Pd8Ge in I4/mmm, No. 139 by DFT-r2SCAN -> Pd 4d PDOS at E_F (states/eV/Pd atom) 1.18, Ge 4s PDOS at E_F (states/eV/Ge atom) 0.21, Ge 4p PDOS at E_F (states/eV/Ge atom) 0.20
K3Na3CoBr8 in R-3m by DFT-HSE06 -> calculated bandgap 4.0 eV
BOS in P1 by r2SCAN+rVV10 -> average volume of boron atoms by Bader partitioning 2.4 Å3, average volume of oxygen atoms by Bader partitioning 16.3 Å3, average volume of sulfur atoms by Bader partitioning 25.4 Å3
K2PaWO6 in Fm-3m, No. 225 by DFT-r2SCAN -> 3p orbital population per K atom (occupied states) 5.9, occupied K 3p band center relative to the Fermi level -14.63 eV, 6d orbital population per Pa atom (occupied states) 1.7, occupied Pa 6d band center relative to the Fermi level -5.80 eV, 5f orbital population per Pa atom (occupied states) 1.5, occupied Pa 5f band center relative to the Fermi level -4.57 eV
WMoCo6 in P-6m2 by DFT-r2SCAN -> mean atomic volume 12 Å3/atom
NiCuAuZn in Pmmm, No. 47 by DFT-r2SCAN -> mean Bader effective charge Q_B of Ni 0.04 e, mean Bader effective charge Q_B of Cu 0.16 e, mean Bader effective charge Q_B of Au -0.67 e, mean Bader effective charge Q_B of Zn 0.47 e
ScZr5 in Cmmm, No. 65 by DFT-r2SCAN -> minimum Zr–Zr interatomic distance 3.19 Å, d_NN(Sc–Zr) 3.20 Å
ScZn3 in Cmcm, No. 63 by DFT-r2SCAN -> E_f -0.3 eV per atom
Ba2Mg6Ga3 in P-62m, No. 189 by DFT-r2SCAN -> ħω_p (intraband, unscreened) 3.20 eV, lowest of the three principal unscreened plasma energies 2.30 eV, first (lowest) plasmon energy 10.50 eV, localised surface plasmon Q factor (−ε_1/ε_2) for 633 nm light 0.25, fraction of incident sunlight absorbed by an opaque specimen 40 %, light transmittance τ_v of a 10 nm layer 32 %
K2MnS3 in Cmcm, No. 63 by r2SCAN+rVV10 -> 3p orbital population per K atom (occupied states) 6.0, occupied K 3p band center relative to the Fermi level -13.79 eV, 3d orbital population per Mn atom (occupied states) 5.3, occupied Mn 3d band center relative to the Fermi level -3.24 eV, 3p orbital population per S atom (occupied states) 4.9, occupied S 3p band center relative to the Fermi level -2.53 eV
ordered K1.5Li0.5PuSe3 in C2/m, No. 12 by r2SCAN+rVV10 -> effective hole mass parallel to b 6.1 m_0, hole effective mass m_h* at 4° from [100] 6.7 m_0, m* of holes at 4° from the normal to (001) 28 m_0
Y4GePSe2 in P2/m, No. 10 by DFT-r2SCAN -> ε′(633 nm) 5.9, imaginary dielectric function ε_2(633 nm) 8.0
yttrium sesquiselenide in C2/m, No. 12 by r2SCAN+rVV10 -> splitting of the top two valence bands 0.00 eV
Cu2O(PO4) in Pnnm by DFT-r2SCAN -> average volume of copper atoms by Bader partitioning 9.3 Å3, average volume of phosphorus atoms by Bader partitioning 2.8 Å3, average volume of oxygen atoms by Bader partitioning 13.9 Å3
Cs2PbI2Br2 in I4/mmm, No. 139 by DFT-HSE06 -> calculated minimum direct energy gap 2.67 eV, calculated band gap with SOC 1.79 eV, calculated spin-orbit-corrected direct band-gap energy 1.79 eV
RbHg2F in Cmcm by r2SCAN+rVV10 -> m_h* along a 0.92 m_0, effective hole mass parallel to b 1.1 m_0, hole effective mass along the c axis 2.9 m_0
K2TlAs in P21/m, No. 11 by r2SCAN+rVV10 -> effective mass of electrons 0.40 m_0
C30H32Cl2Cu2N6O2S2 in C2/m, No. 12 by r2SCAN+rVV10 -> 2p orbital population per N atom (occupied states) 3.1, band center ε_2p − E_VBM of occupied N states -6.10 eV, 1s orbital population per H atom (occupied states) 0.6, band center ε_1s − E_VBM of occupied H states -7.27 eV, 3d orbital population per Cu atom (occupied states) 9.7, band center ε_3d − E_VBM of occupied Cu states -0.78 eV
Cs3NaU2S6 in C2/m, No. 12 by r2SCAN+rVV10 -> unsigned on-site spin magnetic moment (U, w/ SOC) 1.80 μ_B, net spin moment with SOC 3.76 μB per formula unit
TiCuAl2 in P4/mmm, No. 123 by DFT-r2SCAN -> average volume of titanium atoms by Bader partitioning 11.3 Å3, average volume of copper atoms by Bader partitioning 17.7 Å3, average volume of aluminum atoms by Bader partitioning 14.4 Å3
K2SrHfTe4 in P2/m, No. 10 by r2SCAN+rVV10 -> effective hole mass parallel to b 0.19 m_0, m_h* along a 0.70 m_0, hole effective mass m_h* normal to the (001) plane 2.1 m_0
ScRuZn in I4mm, No. 107, 99Ru Mössbauer spectrum by DFT-r2SCAN -> Ru IS vs. Ru metal -0.34 mm/s, Ru quadrupole coupling constant 0.18 mm/s, main component V_zz of the EFG tensor at Ru 2.38 ×10²¹ V/m², Ru-site field-gradient asymmetry parameter 0.00
MgMnGe in P4/nmm, No. 129 by DFT-r2SCAN -> shear modulus G 45.8 GPa, Young's modulus 112 GPa, Poisson's ratio 0.22, theoretical density 4.79 g/cc, bulk modulus B 67.4 GPa, Ranganathan–Ostoja-Starzewski anisotropy index 0.10
Ba6RhSe2I3 in C2/m, No. 12 by r2SCAN+rVV10 -> mean Bader effective charge Q_B of Ba 1.26 e, mean Bader effective charge Q_B of Rh -2.06 e, mean Bader effective charge Q_B of Se -1.47 e, mean Bader effective charge Q_B of I -0.85 e